Simulation summary

Formula; Symmetry; System; Functional; Remark; Result
Sc3Zr3BeP2; P-62m; -; r²SCAN; -; formation energy -0.74 eV per atom
trigonal ReMoTaB6; P3m1; spin-paired calculation; r²SCAN; -; volume 9.3 Å³ per atom
hexagonal Fe3Mn3TiP4; P-6m2; -; r²SCAN; -; formation energy -0.60 eV per atom
BaTiS3; Cmc21; -; PBE; -; magnetic moment 0.00 μB per atom
triclinic RhScS3; P-1; -; r²SCAN; -; magnetic moment 0.00 μB per atom
trigonal Bi2Sn7Pt3; P3m1; -; r²SCAN; -; formation energy -0.28 eV per atom
orthorhombic FeMnSi; Pnma; -; r²SCAN; the magnetic order is undecided; "largest atomic moment 2.62 μB; magnetisation 1.59 T; size of the spin polarisation at Fermi level 23 %; lead of parallel spins over the best other order 2 meV per magnetic atom"
trigonal Be3Co2; P-3m1; spin-paired calculation; r²SCAN; -; formation energy 0.22 eV per atom
hexagonal HgBaO2; P63/mmc; -; HSE06; -; magnetic moment 0.00 μB per atom
tetragonal WRuKO6; P4/nmm; -; r²SCAN; -; "density 5.78 g/cm³; energy above competing phases 79 meV/atom; cohesive energy 5.36 eV/atom"
rhombohedral potassium hexafluoroplatinate(V) (KPtF6); R-3; -; PBE; -; calculated band gap 0.00 eV
monoclinic Ni2ErB2; C2/c; -; PBE; -; "density 8.48 g/cm³; energy above competing phases -10 meV/atom; states at Fermi level 0.50 per eV per atom"
SbOF; P212121; -; r²SCAN; -; magnetic moment 0.00 μB per atom
CsFeCl4; Cmcm; -; r2SCAN+U+rVV10; -; magnetic moment 0.00 μB per atom
RbLi4F5; I41/amd; -; r2SCAN0; -; magnetic moment 0.00 μB per atom
monoclinic TaLaSrO5; C2; -; r2SCAN+rVV10; -; volume 13.6 Å³ per atom
CsFeMo2O8; P-3; -; r2SCAN+U; -; volume 18.4 Å³ per atom
rhombohedral GaTl2KF6; R-3; -; r2SCAN+rVV10; -; formation energy -2.63 eV per atom
cubic calcium copper ruthenate (CaCu3Ru4O12); Im-3; -; PBE; -; magnetic moment 0.21 μB per atom
tetragonal BaGe2As2; P42mc; -; r2SCAN+rVV10; -; bulk modulus 52 GPa
TlLuTe2; R-3m; -; r2SCAN+rVV10; -; magnetic moment 0.00 μB per atom
monoclinic caesium lead bromide (CsPbBr3); C2/m; -; a fit to the RPA's screening (on r2SCAN's bands); -; inverse range of the screening 1.12 Å⁻¹
rhombohedral Fe2MnNi3O8; R-3m; -; r²SCAN; -; "gain of a non-collinear order over the lowest collinear one 0.0 meV per magnetic atom; gain of a non-collinear order with the crystal held 0.0 meV per magnetic atom; gain of a non-coplanar order over the lowest flat or collinear one 0.0 meV per magnetic atom; gain of the lowest order found, collinear or not, over the try's own 0.0 meV per magnetic atom; net moment per magnetic atom with spins free to turn 0.17 μB; magnetisation with spins free to turn 0.08 T"
orthorhombic MnI2·2H2O; Pmmm; -; r2SCAN+rVV10; -; magnetic moment 0.00 μB per atom